Calculations on the Zr-Zn-Ga compound Zr2Zn3Ga (#25) with SevenNet-0 (machine-learned potential) yield a formation energy per atom of -0.37 eV atom⁻¹.

With r2SCAN, we obtain for yttrium palladium arsenide (YPdAs) (#62) a formation energy per atom of -1.33 eV atom⁻¹.

Experimentally, SnO2 (P42/mnm) has a formation enthalpy of -138.8 kcal/mol (rutile). With PBEsol+D3(BJ), we obtain for tetragonal rutile SnO2 (remark: doubtful: it includes the strain energy of another functional's geometry) a formation energy per atom of -1.85 eV atom⁻¹.

Calculations on Nb2Ta2CN3 (#156) with PET-MAD-S 1.6 (machine-learned potential) yield a formation energy per atom of -1.03 eV atom⁻¹.

With r2SCAN, we obtain for BaRu2Sb2 (I4/mmm) a formation energy per atom of -0.53 eV atom⁻¹.

With PET-OMat-S (machine-learned potential), we obtain for BaSrSb (P4/nmm) a formation energy per atom of -0.82 eV atom⁻¹.

Calculations on the Rh-In compound RhIn2 (#123) with PBEsol yield a formation energy per atom of -0.33 eV atom⁻¹.

Calculations on beta-BaZn2As2 with HSE06 (remark: doubtful: it includes the strain energy of another functional's geometry) yield a formation energy per atom of -0.80 eV atom⁻¹.